DFT results

Q: What does HSE06-D3(BJ)//r2SCAN+rVV10 give for the reaction BCl* → B* + Cl* (decomposition of an adsorbed fragment; the group's Cl moves to a surface Ge atom that is three or more bonds from its site) bridging neighbouring atoms of two dimers in one row (Ge and Ge) on otherwise clean Si(001)-2×1, with its top layer of Ge (2.36 nm² cell) (remark: not checked against measurements; the surface rearranged as it relaxed)?
A: The energy of reaction is 1.06 eV and the E_rxn to the product, at the best site located is 0.80 eV.

Task: estimate the HSE06 on r2SCAN geometries result for an O atom (bonded to 1 In, 1 Ga and 1 Zn at 1.86 to 2.14 Å) in amorphous mixed oxide of indium, gallium and zinc in the atomic proportions 1:1:4 (pristine, quenched model 4) (remark: such values missed their lab check; a learned potential made the glass).
Answer: ¹⁷O quadrupole coupling C_Q (eQV_zz/h) 4.98 MHz

Task: estimate the transition-state theory on r2SCAN+rVV10 result for the reaction [C2H3O2]* + Ru(tmm)(CO)3 → [C2H3O2]Ru(tmm)(CO)2* + CO (Ru(tmm)(CO)3 = tricarbonyl(trimethylenemethane)ruthenium) at a full inhibitor layer of acetic acid (bound by AcOH → C2H3O2* + H*; 3.2 per nm²) on clean C54-TiSi2(001) (in-plane cell area 1.57 nm², pressure of the gas 10 Pa) (remark: not checked against measurements; the slab has a lower form; with estimated vibrations).
Answer: activation energy for reaction out of the adsorbed state from the Arrhenius equation at 250 °C 1.83 eV, log₁₀ of the Arrhenius prefactor for the surface reaction starting from the adsorbed state, in s⁻¹, at 250 °C 13.1, base-10 logarithm of the unimolecular rate constant from the adsorbed state in s⁻¹ at 250 °C -4.6, common logarithm of the rate coefficient for the reverse process (per second) at 250 °C -2.7, Arrhenius desorption energy E_des of the gaseous product, T = 250 °C 1.05 eV and log10(A_des / s⁻¹) for the gaseous product at 250 °C 15.6

Q: What does r2SCAN+rVV10 give for the reaction Si(OH)(OtBu)3 → C12H27O4Si* + H* (by O-H scission, opening one of the surface's Si-O bonds; Si(OH)(OtBu)3 = tris(tert-butoxy)(hydroxy)silane) on model SiOCH: methylated a-SiO2, 2.8 Si-CH3 nm⁻², 1.4 OH nm⁻² (cell footprint 1.45 nm²) (remark: this method missed its lab check on barriers; a lower path may exist; one patch of a glass that a learned potential made; the slab may have a lower form)?
A: The transition-state energy relative to the adsorbed state is 1.50 eV and the transition-state energy referenced to the reactants at infinite separation is 0.41 eV.